Compound  Symmetry  Case  Functional  Remark  Result  observed
LiNi16Si24Te8  P3m1, No. 156  -  r2SCAN  -  V/N 15.8 Å3/atom  -
Cs4Zn3As2S2  Pccm, No. 49  -  HSE06+D3  -  net magnetic moment μ 0.00 μ_B/atom  -
Tb6PtBr10  P-1, No. 2  -  HSE06  4f levels left out  computed band gap E_g 1.07 eV  -
(100)-oriented V3O surface  P21/m, No. 11  -  r2SCAN  -  work function Φ 4.47 eV  -
Sr2CaZnGaAsO4  P21/m, No. 11  -  r2SCAN  -  net magnetic moment μ 0.00 μ_B/atom  -
(201)-oriented Pt2Zn surface  Pmma, No. 51  -  r2SCAN  -  work function Φ 5.11 eV  -
VS  Pnma  no spin  r2SCAN  -  density 5.10 g/cm^3; cohesion energy 4.85 eV per atom; density of states at the Fermi level 0.897 per eV per atom  VS (phase not stated): density 4.89 g/cm³ (specific gravity)
Ga7Ti8IrO28  P1, No. 1  -  HSE06  -  computed E_gap with SO coupling 2.86 eV; density 4.56 g/cm^3; formation energy with respect to competing phases 108 meV per atom  -
PdHf7O16  Cc, No. 9  gap: HSE06  the Bethe-Salpeter equation (on r2SCAN's bands, from HSE06's gap)  -  first optically allowed excitonic transition energy (using the HSE06 bandgap) 2.55 eV  -
β-SnS  Cmcm  -  optB86b-vdW  -  net magnetic moment μ 0.00 μ_B/atom  -
ZnBeO2  Pca21, No. 29  -  r2SCAN  -  V/N 9.0 Å3/atom  -
Cs3Ga2AlTe6  C2/c, No. 15  -  r2SCAN+rVV10  -  bulk modulus K 14 GPa  -
Li2CaO2  P-3m1, No. 164  -  DD-r2SCANH  -  E_g^dir − E_g (DD-r2SCANH) 0.23 eV  -
YNiSi2  Cmcm, No. 63  -  r2SCAN with the RPA's correction  -  RPA-corrected average energy of a set of vacancies 2.04 eV  -
PtInSn  P4/nmm  -  r2SCAN  -  shear modulus G 32 GPa; Young's modulus of elasticity 88 GPa  -
CdSiF6  R-3, No. 148  -  r2SCAN  -  density 4.31 g/cm^3; formation energy with respect to competing phases -38 meV per atom; cohesion energy 4.43 eV per atom  -
Zr4Zn2N  Fd-3m  -  r2SCAN  -  density 7.03 g/cm^3; formation energy with respect to competing phases 28 meV per atom; cohesion energy 5.14 eV per atom; density of states at the Fermi level 0.73 per eV per atom  -
Cu11S9  R3m  (0001) surface  the study of adsorption in HSE06+D4 (starting from r2SCAN's structures)  -  adsorption energy of hydrogen from HSE06 with the D4 dispersion correction -0.02 eV  -
V20PTe15  Pm  -  PBEsol  -  shear modulus G 40 GPa; Young's modulus of elasticity 102 GPa  -
CsV7O16  P-4, No. 81  -  r2SCAN  -  E_form -2.55 eV per atom  -
(021)-oriented Na2Ba9Sn3O4 surface  Cmmm, No. 65  -  r2SCAN  on (021), N next to Ba, H to O  E_ads(dissociated NH3, adjacent fragments, r2SCAN) -0.72 eV  -
CsCu5AuP2  P4/mmm, No. 123  compare: mixture  RPBE against the same mixture relaxed again  -  RPBE energy relative to the mixture of competing phases 18 meV per atom  -
Mg5Rh6As6  Im-3m, No. 229  -  PBEsol  -  bulk modulus K 121 GPa  -
FeGa  Pnma, No. 62  -  r2SCAN  the magnetic order is undecided  net magnetic moment μ 1.24 μ_B/atom  -
Cu4Ga3AlTe8  P-4m2  interstitial H  the study of a defect (r2SCAN+rVV10, against HSE06's band edges)  -  E_form (mid-gap Fermi level, growth conditions favoring the defect) 1.86 eV  -
Cs3Ta2As4O12Cl  P-1, No. 2  -  HSE06  -  computed band gap E_g 4.46 eV  -
(111)-oriented HfGaAlSi surface  I-4m2, No. 119  -  r2SCAN  -  work function Φ 4.21 eV  -
(010)-oriented Nd2Ru5B4 surface  Fmmm, No. 69  -  r2SCAN  -  work function Φ 2.73 eV  -
NaCa4Hg2TlC16  P-3m1, No. 164  -  r2SCAN+rVV10  -  net magnetic moment μ 0.00 μ_B/atom  -
Ba2ScSbO6  Fm-3m, No. 225  -  r2SCAN  -  E_form -2.96 eV per atom  -
VRh4Cd4Zn  Cmmm, No. 65  -  r2SCAN  -  shear modulus G 40 GPa; Young's modulus of elasticity 109 GPa  -
BeSiAs2  Pmc21, No. 26  -  r2SCAN+rVV10  -  computed band gap E_g 0.84 eV  -